bare Rh(111) surface, surface Rh atom (bonded to 9 Rh, and to 2 C of the adsorbate; 0.2 Å above the adsorbate-free surface's top heavy atom) beside intact adsorbed CpH, coverage 1.01 per nm² by r2SCAN on r2SCAN+rVV10 geometries -> Bader charge of Rh (ground state) 0.06 e, Bader charge of Rh (with the core hole, counting its charge) -0.06 e
amorphous Ga-Zn oxide (Ga:Zn = 5:1), Ga atom (bonded to 4 O at 1.82 to 1.87 Å) (the lower in coupling of 2 such), defect-free, quenched sample 7 by LAK on r2SCAN geometries (remark: such values missed their lab check; a learned potential made the glass) -> quadrupole coupling C_Q of ⁷¹Ga -10.8 MHz